First-principles data

Formula & Symmetry & Case & Method & Remark & Result & lab value \\
\hline
As2 Gd3 Te1 & C2/m, monoclinic & temperature: 300, mass of: As, mass: 127.6 & Boltzmann equation in r²SCAN, with As's mass set to 127.6 & - & mean relative phonon linewidth at 300 K (BTE, r2SCAN, one element's mass changed) 0.43 %; wave-like tunneling fraction of the lattice thermal conductivity at 300 K from the Boltzmann transport equation in r2SCAN with the mass of one element altered 1.85 %; 4-phonon to total scattering rate ratio τ$_{4ph}$⁻¹/τ$_{tot}$⁻¹ for heat-carrying modes with one element's mass rescaled (phonon BTE, r2SCAN, 300 K) 12.3 %; mean free path above which phonons carry half of the heat at 300 K (Boltzmann transport equation, r²SCAN, altered mass for one element) 44.6 nm & - \\
La2 O4 Zn1 & Cmce, orthorhombic & - & r²SCAN+rVV10 & - & B$_0$ 140 GPa & - \\
Sc2SeS & R-3m & spin-orbit: if heavy & anisotropic Eliashberg theory in r²SCAN & - & anisotropic Migdal–Eliashberg critical temperature T$_c$ (r²SCAN, SOC-corrected where applicable) 1.4 K & - \\
RbNb4O5F & P4/mmm & - & DFT-r2SCAN & - & G 100 GPa; Young modulus 248 GPa & - \\
B1 La1 O3 & Pnma, orthorhombic & - & DFT-r2SCAN & - & lattice contribution to the thermal conductivity along a at 300 K (Boltzmann transport, r2SCAN functional) 4.04 W m⁻¹ K⁻¹; phonon thermal conductivity along b at 300 K from r²SCAN Boltzmann transport calculations 4.09 W m⁻¹ K⁻¹; c-axis lattice thermal conductivity at 300 K from the Boltzmann transport equation with r2SCAN 4.15 W m⁻¹ K⁻¹; phonon mean free path at 50% cumulative lattice thermal conductivity at 300 K (BTE, r2SCAN) 16.8 nm; Tr(κ$_L$)/3 of the isotopically pure material at 300 K (BTE, r2SCAN functional) 4.49 W m⁻¹ K⁻¹; four-phonon scattering fraction for heat-carrying modes at 300 K from the Boltzmann transport equation with r2SCAN 6.5 % & - \\
Ti2ON2 & P1 & (111) surface & r²SCAN+rVV10 & - & E$_{surf}$ 1.46 J/m2 & - \\
beta-GaN & - & - & DFT-HSE06 & - & theoretical direct gap E$_g$^dir 3.00 eV & band gap 3.3 eV (zincblende, 0 K, direct) \\
C1 S1 Sc2 & R$\bar{3}$m, rhombohedral & - & DFT-r2SCAN & - & volumetric mass density 3.65 g/cm3; decomposition energy ΔE$_d$ (compound minus competing phases) -62 meV atom⁻¹; E$_{coh}$ 6.21 eV/atom; DOS at the Fermi level 0.03 per eV per atom & - \\
GaGeO3 & P-31m & - & HSE06 with spin-orbit coupling where it matters, at 300 K & - & m*$_{DOS}$,e (HSE06) 0.30 m₀ & - \\
Cu1 In3 Mg4 & P4/mmm, tetragonal & - & DFT-r2SCAN & - & B$_0$ 52 GPa & - \\
kesterite Ag$_2$FeSnS$_4$ & - & - & DFT-r2SCAN & - & Debye average elastic wave velocity (v$_m$) 2.06 km s⁻¹; highest acoustic velocity v$_{max}$ over all propagation directions 4.41 km s⁻¹; speed of the slowest acoustic mode in its slowest direction 1.39 km s⁻¹; polycrystalline specific acoustic impedance ρv_L 19.6 MRayl; Cahill minimum thermal conductivity κ$_{min}$ at 300 K 0.51 W m⁻¹ K⁻¹ & - \\
Co2Si-type Sr$_2$Ge & - & - & DFT-HSE06 & - & net magnetic moment μ 0.00 μB/atom & - \\
Mo7 Zr1 & Im$\bar{3}$m, cubic & - & DFT-r2SCAN & - & net magnetic moment μ 0.00 μB/atom & - \\
triclinic CaGe$_2$O$_5$ & - & - & r²SCANh & - & theoretical band gap 4.50 eV & - \\
Cl1 Cu1 Hg1 Se1 & Pbam, orthorhombic & - & DFT-HSE06 & - & theoretical band gap 1.59 eV & - \\
spinel MgFe$_2$O$_4$(1 0 0) surface & - & - & DFT-r2SCAN & may be polar & E$_{surf}$ 1.24 J/m2 & - \\